Computed values

formula; space group; case; functional; result
SiP; R3̄c, rhombohedral; carriers: electrons; HSE06 with spin-orbit coupling where it matters, at 300 K; density-of-states mass of the electrons in HSE06 3.58 mₑ
AlSi₄As; P3m1, trigonal; -; HSE06 with spin-orbit coupling where it matters, at 300 K; density-of-states mass of the electrons in HSE06 1.46 mₑ
KNbSe₂; P6₃/mmc, hexagonal; -; HSE06 with spin-orbit coupling where it matters, at 300 K; density-of-states mass of the electrons in HSE06 3.17 mₑ
GeSiAs₂; Pm, monoclinic; carriers: electrons; HSE06 with spin-orbit coupling where it matters, at 300 K; density-of-states mass of the electrons in HSE06 1.35 mₑ
In2Se3; Cm; carriers: both; HSE06 with spin-orbit coupling where it matters, at 300 K; "density-of-states mass of the electrons in HSE06 0.50 mₑ; density-of-states mass of the holes in HSE06 2.87 mₑ"
TaIrGe; F-43m; -; HSE06 with spin-orbit coupling where it matters, at 300 K; density-of-states mass of the electrons in HSE06 0.64 mₑ
Tl₂ICl; I4̄m2, tetragonal; carriers: electrons; HSE06 with spin-orbit coupling where it matters, at 300 K; density-of-states mass of the electrons in HSE06 0.72 mₑ
PtGeIrAsS₂; Pc, monoclinic; carriers: electrons; HSE06 with spin-orbit coupling where it matters, at 300 K; density-of-states mass of the electrons in HSE06 0.80 mₑ
ZnAl₄P₄S; P3m1, trigonal; -; HSE06 with spin-orbit coupling where it matters, at 300 K; density-of-states mass of the electrons in HSE06 1.58 mₑ
InSiAsS; R3m; -; HSE06 with spin-orbit coupling where it matters, at 300 K; density-of-states mass of the electrons in HSE06 1.11 mₑ
AlSi₂C₂N; P3m1, trigonal; -; HSE06 with spin-orbit coupling where it matters, at 300 K; density-of-states mass of the electrons in HSE06 0.78 mₑ
PtSiS; P2₁3, cubic; -; HSE06 with spin-orbit coupling where it matters, at 300 K; density-of-states mass of the electrons in HSE06 6.17 mₑ
InGa₃O₄(OH)₄; Pm, monoclinic; -; HSE; "density-of-states mass of the electrons in HSE06 0.31 mₑ; complexity factor of the electrons in HSE06 1; electron mass in HSE06, in the lightest direction 0.30 mₑ; electron mass in HSE06, in the heaviest direction 0.35 mₑ; least vertical distance from the electrons' band to the next, near its edge, in HSE06 2.28 eV; assured complexity factor of the electrons in HSE06 1"
AlSiS; R3̄m, rhombohedral; -; HSE06 with spin-orbit coupling where it matters, at 300 K; density-of-states mass of the electrons in HSE06 1.69 mₑ
K2NbSbO6; Fm-3m; carriers: electrons; HSE06 with spin-orbit coupling where it matters, at 300 K; density-of-states mass of the electrons in HSE06 0.71 mₑ
ScInS₂; R3̄m, rhombohedral; -; HSE06 with spin-orbit coupling where it matters, at 300 K; density-of-states mass of the electrons in HSE06 1.50 mₑ
GaAlSi₂As₂; Pmn2₁, orthorhombic; -; HSE06 with spin-orbit coupling where it matters, at 300 K; density-of-states mass of the electrons in HSE06 0.85 mₑ
Ge₃N₄; I4̄3d, cubic; -; HSE06 with spin-orbit coupling where it matters, at 300 K; density-of-states mass of the electrons in HSE06 0.24 mₑ
Bi₂S₃; C2/m, monoclinic; -; HSE; "density-of-states mass of the electrons in HSE06 0.82 mₑ; complexity factor of the electrons in HSE06 3.1; electron mass in HSE06, in the lightest direction 0.24 mₑ; electron mass in HSE06, in the heaviest direction 3.59 mₑ; least vertical distance from the electrons' band to the next, near its edge, in HSE06 0.58 eV; assured complexity factor of the electrons in HSE06 3.1"
Li₄YZnP₃; R3m, rhombohedral; -; HSE06 with spin-orbit coupling where it matters, at 300 K; density-of-states mass of the electrons in HSE06 1.39 mₑ
SnICl; Pnma, orthorhombic; carriers: electrons; HSE06 with spin-orbit coupling where it matters, at 300 K; density-of-states mass of the electrons in HSE06 2.46 mₑ
HgZn₄Te₅; P2₁, monoclinic; carriers: both; HSE06 with spin-orbit coupling where it matters, at 300 K; "density-of-states mass of the electrons in HSE06 0.11 mₑ; density-of-states mass of the holes in HSE06 0.42 mₑ"
InSbS₃; Pnma, orthorhombic; carriers: electrons; HSE06 with spin-orbit coupling where it matters, at 300 K; density-of-states mass of the electrons in HSE06 0.99 mₑ
Ca2HfSnN4; C2/m; -; HSE06 with spin-orbit coupling where it matters, at 300 K; density-of-states mass of the electrons in HSE06 1.00 mₑ
Cd2GaF7; C2/m; -; HSE06 with spin-orbit coupling where it matters, at 300 K; density-of-states mass of the electrons in HSE06 0.46 mₑ
Mg₂ZnAs₂; Fdd2, orthorhombic; carriers: both; HSE06 with spin-orbit coupling where it matters, at 300 K; "density-of-states mass of the electrons in HSE06 0.31 mₑ; density-of-states mass of the holes in HSE06 0.34 mₑ"
InGeSe; R3̄m, rhombohedral; carriers: both; HSE06 with spin-orbit coupling where it matters, at 300 K; "density-of-states mass of the electrons in HSE06 0.08 mₑ; density-of-states mass of the holes in HSE06 0.42 mₑ"
B1 PbSe; -; -; HSE06 with spin-orbit coupling where it matters, at 300 K; density-of-states mass of the electrons in HSE06 0.15 mₑ
Zn₂Si₁₅P₂S; P4̄m2, tetragonal; -; HSE06 with spin-orbit coupling where it matters, at 300 K; density-of-states mass of the electrons in HSE06 0.50 mₑ
MoTeSe; P6₃mc, hexagonal; -; HSE06 with spin-orbit coupling where it matters, at 300 K; density-of-states mass of the electrons in HSE06 1.52 mₑ
CaGa₂O₄; Fd3̄m, cubic; -; HSE; "density-of-states mass of the electrons in HSE06 0.32 mₑ; complexity factor of the electrons in HSE06 1; electron mass in HSE06, in the lightest direction 0.33 mₑ; electron mass in HSE06, in the heaviest direction 0.33 mₑ; least vertical distance from the electrons' band to the next, near its edge, in HSE06 2.98 eV; assured complexity factor of the electrons in HSE06 1"
GaAlGeSiAs₂; P6₃mc, hexagonal; -; HSE06 with spin-orbit coupling where it matters, at 300 K; density-of-states mass of the electrons in HSE06 2.65 mₑ